| formula | symmetry | system | functional | remark | result |
|---|---|---|---|---|---|
| beta-zirconium monosilicide | #63 | - | TASK | not checked against measurements | G/A (ballistic) across (001) 0.343 ×10¹⁵ S/m²; G/A (ballistic) across (100) 0.302 ×10¹⁵ S/m²; G/A (ballistic) across (010) 0.290 ×10¹⁵ S/m²; G/A (ballistic) across (110) 0.307 ×10¹⁵ S/m²; G/A (ballistic) across (101) 0.303 ×10¹⁵ S/m²; G/A (ballistic) across (011) 0.345 ×10¹⁵ S/m² |
| Rh8Zn5B4 | #65 | r2SCAN structure, axes c < a < b | r²SCAN | - | G/A (ballistic) across (001) 0.538 ×10¹⁵ S/m²; G/A (ballistic) across (100) 0.376 ×10¹⁵ S/m²; G/A (ballistic) across (010) 0.270 ×10¹⁵ S/m²; G/A (ballistic) across (110) 0.358 ×10¹⁵ S/m²; G/A (ballistic) across (101) 0.518 ×10¹⁵ S/m²; G/A (ballistic) across (011) 0.531 ×10¹⁵ S/m² |
| YNiGe | #62 | r2SCAN structure, axes b < a < c | GGA-PBEsol | - | G/A (ballistic) across (001) 0.377 ×10¹⁵ S/m²; G/A (ballistic) across (100) 0.425 ×10¹⁵ S/m²; G/A (ballistic) across (010) 0.586 ×10¹⁵ S/m²; G/A (ballistic) across (110) 0.543 ×10¹⁵ S/m²; G/A (ballistic) across (101) 0.409 ×10¹⁵ S/m²; G/A (ballistic) across (011) 0.550 ×10¹⁵ S/m² |
| Mg2Rh5GeB2 | P4/mbm | r2SCAN structure | r²SCAN | - | G/A (ballistic) across (001) 0.306 ×10¹⁵ S/m²; G/A (ballistic) across (100) 0.225 ×10¹⁵ S/m²; G/A (ballistic) across (110) 0.224 ×10¹⁵ S/m²; G/A (ballistic) across (101) 0.300 ×10¹⁵ S/m²; G/A (ballistic) across (111) 0.295 ×10¹⁵ S/m² |
| KRh2As2 | #139 | r2SCAN structure | GGA-PBEsol | - | G/A (ballistic) across (001) 0.120 ×10¹⁵ S/m²; G/A (ballistic) across (100) 0.378 ×10¹⁵ S/m²; G/A (ballistic) across (110) 0.364 ×10¹⁵ S/m²; G/A (ballistic) across (101) 0.365 ×10¹⁵ S/m²; G/A (ballistic) across (111) 0.358 ×10¹⁵ S/m² |
| gamma-CuBe | - | r2SCAN structure | GGA-PBEsol | - | G/A (ballistic) across (001) 1.14 ×10¹⁵ S/m²; G/A (ballistic) across (110) 1.16 ×10¹⁵ S/m²; G/A (ballistic) across (111) 1.22 ×10¹⁵ S/m² |
| Mo5Ge3C | #193 | r2SCAN structure | HSE | - | G/A (ballistic) across (0001) 0.703 ×10¹⁵ S/m²; G/A (ballistic) across (10-10) 0.303 ×10¹⁵ S/m²; G/A (ballistic) across (11-20) 0.309 ×10¹⁵ S/m²; G/A (ballistic) across (10-11) 0.567 ×10¹⁵ S/m² |
| TiPt8 | #139 | r2SCAN structure | GGA-PBEsol | - | G/A (ballistic) across (001) 1.05 ×10¹⁵ S/m²; G/A (ballistic) across (100) 0.972 ×10¹⁵ S/m²; G/A (ballistic) across (110) 0.965 ×10¹⁵ S/m²; G/A (ballistic) across (101) 1.04 ×10¹⁵ S/m²; G/A (ballistic) across (111) 1.04 ×10¹⁵ S/m² |
| CaNi2Ge2 | I4/mmm | r2SCAN structure | LAK | - | G/A (ballistic) across (001) 0.632 ×10¹⁵ S/m²; G/A (ballistic) across (100) 0.800 ×10¹⁵ S/m²; G/A (ballistic) across (110) 0.774 ×10¹⁵ S/m²; G/A (ballistic) across (101) 0.803 ×10¹⁵ S/m²; G/A (ballistic) across (111) 0.785 ×10¹⁵ S/m² |
| LaMg2Ni | Cmcm | r2SCAN structure, axes a < c < b | r2SCAN + SOC | - | G/A (ballistic) across (111) 0.440 ×10¹⁵ S/m² |
| NaSnS2 | #166 | r2SCAN structure | GGA-PBEsol | the lattice has imaginary phonons at 295 K in one or more functionals | G/A (ballistic) across (0001) 0.264 ×10¹⁵ S/m²; G/A (ballistic) across (10-10) 0.428 ×10¹⁵ S/m²; G/A (ballistic) across (11-20) 0.430 ×10¹⁵ S/m²; G/A (ballistic) across (10-11) 0.421 ×10¹⁵ S/m² |
| NiAs-type RhBi | - | r2SCAN structure | LAK | the lattice has imaginary phonons at 295 K in one or more functionals | G/A (ballistic) across (0001) 0.723 ×10¹⁵ S/m²; G/A (ballistic) across (10-10) 0.861 ×10¹⁵ S/m²; G/A (ballistic) across (11-20) 0.847 ×10¹⁵ S/m²; G/A (ballistic) across (10-11) 0.795 ×10¹⁵ S/m² |
| hexagonal molybdenum phosphide | - | r2SCAN structure | r2SCAN + SOC | - | G/A (ballistic) across (0001) 0.738 ×10¹⁵ S/m²; G/A (ballistic) across (10-10) 0.594 ×10¹⁵ S/m²; G/A (ballistic) across (11-20) 0.601 ×10¹⁵ S/m²; G/A (ballistic) across (10-11) 0.684 ×10¹⁵ S/m² |
| CrB-type strontium monogermanide | #63 | r2SCAN structure, axes c < a < b | GGA-PBEsol | - | G/A (ballistic) across (111) 0.255 ×10¹⁵ S/m² |
| IrGe | Pnma | r2SCAN structure, axes b < a < c | GGA-PBEsol | - | G/A (ballistic) across (111) 0.751 ×10¹⁵ S/m² |
| Au2PbP2 | Cmcm | r2SCAN structure, axes a < c < b | HSE | - | G/A (ballistic) across (001) 0.438 ×10¹⁵ S/m²; G/A (ballistic) across (100) 0.503 ×10¹⁵ S/m²; G/A (ballistic) across (010) 0.379 ×10¹⁵ S/m²; G/A (ballistic) across (110) 0.506 ×10¹⁵ S/m²; G/A (ballistic) across (101) 0.508 ×10¹⁵ S/m²; G/A (ballistic) across (011) 0.442 ×10¹⁵ S/m² |
| LiCa2Ge3 | #58 | r2SCAN structure, axes c < a < b | r2SCAN + SOC | - | G/A (ballistic) across (001) 0.303 ×10¹⁵ S/m²; G/A (ballistic) across (100) 0.120 ×10¹⁵ S/m²; G/A (ballistic) across (010) 0.0403 ×10¹⁵ S/m²; G/A (ballistic) across (110) 0.0915 ×10¹⁵ S/m²; G/A (ballistic) across (101) 0.284 ×10¹⁵ S/m²; G/A (ballistic) across (011) 0.283 ×10¹⁵ S/m² |
| cubic Laves phase Al2La | - | - | LAK | not checked against measurements | G/A (ballistic) across (001) 0.446 ×10¹⁵ S/m²; G/A (ballistic) across (110) 0.442 ×10¹⁵ S/m²; G/A (ballistic) across (111) 0.446 ×10¹⁵ S/m²; orientation-averaged ballistic conductance per unit area 0.446 ×10¹⁵ S/m² |
| Zr5Pd9P7 | Amm2 | r2SCAN structure, axes a < c < b | r²SCAN | - | G/A (ballistic) across (001) 0.151 ×10¹⁵ S/m²; G/A (ballistic) across (100) 0.133 ×10¹⁵ S/m²; G/A (ballistic) across (010) 0.103 ×10¹⁵ S/m²; G/A (ballistic) across (110) 0.133 ×10¹⁵ S/m²; G/A (ballistic) across (101) 0.150 ×10¹⁵ S/m²; G/A (ballistic) across (011) 0.150 ×10¹⁵ S/m² |
| TiPtSi | #62 | r2SCAN structure, axes b < a < c | LAK | - | G/A (ballistic) across (001) 0.0784 ×10¹⁵ S/m²; G/A (ballistic) across (100) 0.0630 ×10¹⁵ S/m²; G/A (ballistic) across (010) 0.0874 ×10¹⁵ S/m²; G/A (ballistic) across (110) 0.0831 ×10¹⁵ S/m²; G/A (ballistic) across (101) 0.0677 ×10¹⁵ S/m²; G/A (ballistic) across (011) 0.0858 ×10¹⁵ S/m² |
| Lu5Sn3 | #193 | r2SCAN structure | GGA-PBEsol | - | G/A (ballistic) across (0001) 0.220 ×10¹⁵ S/m²; G/A (ballistic) across (10-10) 0.182 ×10¹⁵ S/m²; G/A (ballistic) across (11-20) 0.184 ×10¹⁵ S/m²; G/A (ballistic) across (10-11) 0.210 ×10¹⁵ S/m² |
| Hf9Ni11 | #87 | r2SCAN structure | r2SCAN + SOC | - | G/A (ballistic) across (001) 0.272 ×10¹⁵ S/m²; G/A (ballistic) across (100) 0.276 ×10¹⁵ S/m²; G/A (ballistic) across (110) 0.274 ×10¹⁵ S/m²; G/A (ballistic) across (101) 0.285 ×10¹⁵ S/m²; G/A (ballistic) across (111) 0.284 ×10¹⁵ S/m² |
| Al2NiSc | #63 | - | TASK | not checked against measurements | G/A (ballistic) across (001) 0.342 ×10¹⁵ S/m²; G/A (ballistic) across (100) 0.554 ×10¹⁵ S/m²; G/A (ballistic) across (010) 0.398 ×10¹⁵ S/m²; G/A (ballistic) across (110) 0.557 ×10¹⁵ S/m²; G/A (ballistic) across (101) 0.506 ×10¹⁵ S/m²; G/A (ballistic) across (011) 0.397 ×10¹⁵ S/m² |
| BaCu2Sb2 | #129 | r2SCAN structure | r²SCAN | - | G/A (ballistic) across (001) 0.171 ×10¹⁵ S/m²; G/A (ballistic) across (100) 0.477 ×10¹⁵ S/m²; G/A (ballistic) across (110) 0.413 ×10¹⁵ S/m²; G/A (ballistic) across (101) 0.447 ×10¹⁵ S/m²; G/A (ballistic) across (111) 0.402 ×10¹⁵ S/m² |
| Pt2CuAl | #123 | r2SCAN structure | HSE | - | G/A (ballistic) across (001) 0.476 ×10¹⁵ S/m²; G/A (ballistic) across (100) 0.356 ×10¹⁵ S/m²; G/A (ballistic) across (110) 0.348 ×10¹⁵ S/m²; G/A (ballistic) across (101) 0.441 ×10¹⁵ S/m²; G/A (ballistic) across (111) 0.415 ×10¹⁵ S/m² |
| MnP-type platinum silicide | - | - | r2SCAN + SOC | not checked against measurements; the lattice has imaginary phonons at 295 K in one or more functionals | G/A (ballistic) across (001) 0.393 ×10¹⁵ S/m²; G/A (ballistic) across (100) 0.450 ×10¹⁵ S/m²; G/A (ballistic) across (010) 0.400 ×10¹⁵ S/m²; G/A (ballistic) across (110) 0.423 ×10¹⁵ S/m²; G/A (ballistic) across (101) 0.449 ×10¹⁵ S/m²; G/A (ballistic) across (011) 0.416 ×10¹⁵ S/m² |
| LiRuIn2 | Fm-3m | - | TASK | not checked against measurements | G/A (ballistic) across (001) 0.772 ×10¹⁵ S/m²; G/A (ballistic) across (110) 0.758 ×10¹⁵ S/m²; G/A (ballistic) across (111) 0.745 ×10¹⁵ S/m²; orientation-averaged ballistic conductance per unit area 0.761 ×10¹⁵ S/m² |
| Ti2InN MAX phase | - | r2SCAN structure | LAK | - | G/A (ballistic) across (0001) 0.482 ×10¹⁵ S/m²; G/A (ballistic) across (10-10) 0.448 ×10¹⁵ S/m²; G/A (ballistic) across (11-20) 0.450 ×10¹⁵ S/m²; G/A (ballistic) across (10-11) 0.457 ×10¹⁵ S/m² |
| Zr3Cu4Si6 | #139 | r2SCAN structure | HSE | - | G/A (ballistic) across (001) 0.162 ×10¹⁵ S/m²; G/A (ballistic) across (100) 0.362 ×10¹⁵ S/m²; G/A (ballistic) across (110) 0.337 ×10¹⁵ S/m²; G/A (ballistic) across (101) 0.360 ×10¹⁵ S/m²; G/A (ballistic) across (111) 0.336 ×10¹⁵ S/m² |
| Ca2Au2Pb | #127 | r2SCAN structure | LAK | - | G/A (ballistic) across (001) 0.484 ×10¹⁵ S/m²; G/A (ballistic) across (100) 0.380 ×10¹⁵ S/m²; G/A (ballistic) across (110) 0.373 ×10¹⁵ S/m²; G/A (ballistic) across (101) 0.514 ×10¹⁵ S/m²; G/A (ballistic) across (111) 0.517 ×10¹⁵ S/m² |
| Be4B | P4/nmm | r2SCAN structure | LAK | - | G/A (ballistic) across (001) 0.295 ×10¹⁵ S/m²; G/A (ballistic) across (100) 0.596 ×10¹⁵ S/m²; G/A (ballistic) across (110) 0.598 ×10¹⁵ S/m²; G/A (ballistic) across (101) 0.572 ×10¹⁵ S/m²; G/A (ballistic) across (111) 0.576 ×10¹⁵ S/m² |
| alpha-tantalum hemicarbide | #164 | r2SCAN structure | HSE | - | G/A (ballistic) across (0001) 0.377 ×10¹⁵ S/m²; G/A (ballistic) across (10-10) 0.337 ×10¹⁵ S/m²; G/A (ballistic) across (11-20) 0.335 ×10¹⁵ S/m²; G/A (ballistic) across (10-11) 0.353 ×10¹⁵ S/m² |